Crystal; Symmetry; System; Theory; Remark; ⁹⁵Mo principal hyperfine coupling constant of smallest magnitude [MHz]; ⁹⁵Mo principal hyperfine coupling constant of intermediate magnitude [MHz]; ⁹⁵Mo hyperfine A-tensor eigenvalue with the largest absolute value [MHz]; ⁹⁵Mo Fermi-contact coupling AFC (core-polarization part) [MHz]
3C-SiC; F-43m; Mo on Si's site, 3C polytype, charge 0, spin 1, about Td symmetry, nucleus: Mo with 4 C at 2.03 Å, part of the defect and with the most spin; HSE06 hybrid DFT; "transition-metal guests' couplings missed their lab check; the orbital term is left out, and may be large"; 55.2; 55.2; 55.2; 15.0